{"formula": "Ti2WO6", "sg": "P-31m, #162", "xc": "r2SCAN", "net moment [μB per atom]": 0.22}
{"formula": "NiPt3", "sg": "I4/mmm, #139", "xc": "r2SCAN", "net moment [μB per atom]": 0.50}
{"formula": "NiCo2Ir", "case": "(11-20)-cut slab, approximately 8 Å thick, with Rh on the outermost Co sites", "xc": "HSE06", "net moment [μB per atom]": 1.26}
{"formula": "(11-20) Sn2AgAuCo surface", "sg": "P3m1, #156", "case": "8.7 Å slab", "xc": "HSE06", "net moment [μB per atom]": 0.36}
{"formula": "Co4Ir3", "sg": "Imm2, #44", "xc": "HSE06", "remark": "not the ground state", "net moment [μB per atom]": 1.32}
{"formula": "Ga4Mn3", "sg": "R-3m, #166", "xc": "r2SCAN", "net moment [μB per atom]": 1.20}
{"formula": "(001) Cr2As surface", "sg": "P4/nmm, #129", "case": "6.2 Å slab", "xc": "TASK", "net moment [μB per atom]": 1.70}
{"formula": "Ni4Pd", "case": "(110)-cut slab, slab thickness ca. 9 Å, Miller indices {100} in the underlying cubic lattice, Au substitution at the outermost Pd positions", "xc": "HISS", "remark": "doubtful: the run may have ended in a false, metastable or unconverged electronic or spin state", "net moment [μB per atom]": 0.75}
{"formula": "Mn2Zn5", "case": "(001) film, about 10 Å thick ({11-23} on the underlying hexagonal axes), with Ni for the outermost Mn", "xc": "PBEsol", "net moment [μB per atom]": 0.57}
{"formula": "(100) RhFeBaAs2 surface", "sg": "I-4m2, #119", "case": "7.9 Å slab", "xc": "r2SCAN", "net moment [μB per atom]": 0.45}
{"formula": "Ni2Sc3Mg2", "case": "(110)-cut slab, approximately 11 Å thick, indexed in the ordered unit cell, with Li on the outermost Mg sites", "xc": "r2SCAN", "net moment [μB per atom]": 0.10}
{"formula": "TiNbO4", "sg": "Pmma", "case": "(100) surface, 3.9 Å film", "xc": "N12", "net moment [μB per atom]": 0.16}
{"formula": "Mn3Fe4", "sg": "I4mm", "case": "(100) surface, 4.9 Å film", "xc": "PBEsol", "remark": "doubtful", "net moment [μB per atom]": 1.33}
{"formula": "(100) NiFe2Mn surface", "sg": "I4/mmm, #139", "case": "6.9 Å slab", "xc": "PBEsol", "remark": "doubtful", "net moment [μB per atom]": 1.30}
{"formula": "(110) AlCuCoIr surface", "sg": "F-43m, #216", "case": "8.2 Å slab", "xc": "vdW-DF", "net moment [μB per atom]": 0.35}
{"formula": "MnPdGa2", "sg": "P4/mmm", "case": "(110) surface, 3.9 Å film", "xc": "HSE06", "net moment [μB per atom]": 0.95}